* Cu2KP [I41/amd]: r2SCAN shifted to the HSE06 gap refractive index at long wavelengths 2.95, electronic permittivity 8.71, refractive index at 589 nm 4.29, birefringence at long wavelengths 0.267, birefringence at 589 nm 0.268, onset of direct absorption at 1 per μm 1.42 eV
* GaOSc3 [Cmcm]: r2SCAN states at the Fermi level per eV per atom of its element (Sc 3d) 0.90, states at the Fermi level per eV per atom of its element (Ga 4s) 0.017, states at the Fermi level per eV per atom of its element (Ga 4p) 0.21, states at the Fermi level per eV per atom of its element (O 2p) 0.021
* Li2PdI6 [P-31m]: r2SCAN+rVV10 electron density of states mass 8.5 m_e, effective density of conduction states at 300 K 6.3e+20 per cm³, distance to the next conduction band 0.00 eV, hole mass 1.7 m_e, hole density of states mass 3.3 m_e, effective density of valence states at 300 K 1.5e+20 per cm³
* GaH8N4Rb [P4/n]: r2SCAN+rVV10 electron mass (in the ab plane) 0.39 m_e, electron mass (along c) 0.45 m_e